1. CsKMgPb (space group #11): SCAN+rVV10 theoretical energy of the lowest unoccupied state relative to the highest occupied state 0.080 eV
2. CdSn3Se4 (space group #166), neutral copper interstitial defect, simulation box of 32 atoms: DFT-LDA theoretical energy of the lowest unoccupied state relative to the highest occupied state 0.000 eV
3. zincblende mercury selenide (space group #216): HSE06 hybrid DFT theoretical energy of the lowest unoccupied state relative to the highest occupied state 0.199 eV
4. Sc2VO5 (space group I-4): HSE12 theoretical energy of the lowest unoccupied state relative to the highest occupied state 0.656 eV, highest spin moment of any atom 1.025 μB
5. Sr2PdTeO6 (space group #12), substitutional sodium on the strontium site, substituted fraction x = 1/6: B3LYP theoretical energy of the lowest unoccupied state relative to the highest occupied state 0.000 eV
6. SnSi2 (space group #10), substitutional nitrogen on the silicon site (site 2 of 4), substituted fraction x = 1/16: PBE0 theoretical energy of the lowest unoccupied state relative to the highest occupied state 0.000 eV
7. LaPSe (space group #62), neutral selenium vacancy, simulation box of 24 atoms: MS1 theoretical energy of the lowest unoccupied state relative to the highest occupied state 0.000 eV
8. orthorhombic barium disilicide (space group #62), substitutional rhenium on the silicon site (site 2 of 3), substituted fraction x = 1/16: HSE06 hybrid DFT (remark: doubtful: the moment doesn't fit the electron count, so bands are partly filled on this k-mesh) theoretical energy of the lowest unoccupied state relative to the highest occupied state 0.000 eV, net spin magnetization integrated over the cell 1.5 μB, highest spin moment of any atom 1.044 μB
9. Bi2Ge3O9 (space group #176), substitutional rhenium on the bismuth site, substituted fraction x = 1/4: DFT-LDA theoretical energy of the lowest unoccupied state relative to the highest occupied state 0.206 eV
10. AgCrTiS4 (space group #24), substitutional bismuth on the titanium site, substituted fraction x = 1/4: DFT (PBEsol) theoretical energy of the lowest unoccupied state relative to the highest occupied state 0.000 eV
11. ordered Cs0.5Rb0.5CaBi (space group #99), neutral rubidium vacancy, simulation box of 24 atoms: SOGGA11-X (remark: doubtful) theoretical energy of the lowest unoccupied state relative to the highest occupied state 1.709 eV
12. In2Ga5P3Sb4 (space group #8), substitutional nitrogen on the phosphorus site (next to 4 In), substituted fraction x = 1/9: DFT (PBEsol) theoretical energy of the lowest unoccupied state relative to the highest occupied state 0.000 eV
13. ordered Ge0.8Si0.2 (space group #8), neutral germanium vacancy (site 2 of 8), simulation box of 50 atoms: GFN1-xTB (tight binding) theoretical energy of the lowest unoccupied state relative to the highest occupied state 0.000 eV
14. SnGe7Se3Te5 (space group Pm): DFT (PBEsol) theoretical energy of the lowest unoccupied state relative to the highest occupied state 0.050 eV
15. zinc-blende CdS (space group F-43m), Fe substituting for Cd, 1 in 16: B3PW91 theoretical energy of the lowest unoccupied state relative to the highest occupied state 1.344 eV, net spin magnetization integrated over the cell 4 μB, highest spin moment of any atom 3.508 μB
16. matlockite-type BaFI (space group #129), substitutional sulfur on the iodine site, x_S = 25%: r2SCAN meta-GGA (remark: doubtful) theoretical energy of the lowest unoccupied state relative to the highest occupied state 0.988 eV
17. Al6C3N2 (space group #166), substitutional phosphorus on the carbon site (4-fold site), substituted fraction x = 1/12: HSE06 hybrid DFT theoretical energy of the lowest unoccupied state relative to the highest occupied state 0.000 eV
18. La5Y3Sb8 (space group #166), substitutional scandium on the yttrium site, substituted fraction x = 1/6: HSE06 hybrid DFT theoretical energy of the lowest unoccupied state relative to the highest occupied state 0.000 eV
19. stannite Cu2HgSiTe4, substitutional palladium on the copper site, x_Pd = 12.5%: DFT-LDA theoretical energy of the lowest unoccupied state relative to the highest occupied state 0.000 eV
20. In2AlP3 (space group #6), neutral phosphorus self-interstitial, simulation box of 24 atoms: DFT (PBEsol) theoretical energy of the lowest unoccupied state relative to the highest occupied state 0.000 eV
21. Cd4Hg2Se5Te (space group #156), substitutional gallium on the cadmium site (site 4 of 4), substituted fraction x = 1/16: r2SCAN+D3(BJ) theoretical energy of the lowest unoccupied state relative to the highest occupied state 0.000 eV
22. Ga4AlAs4Sb (space group R3m), Sn substituting for Al, 1 in 4: vdW-DF2 theoretical energy of the lowest unoccupied state relative to the highest occupied state 0.000 eV
23. In5Al2N2P5 (space group #44): r2SCAN+rVV10 theoretical energy of the lowest unoccupied state relative to the highest occupied state 0.161 eV
24. Pb5SnS3Se3 (space group #6): DFT (PBEsol) theoretical energy of the lowest unoccupied state relative to the highest occupied state 0.050 eV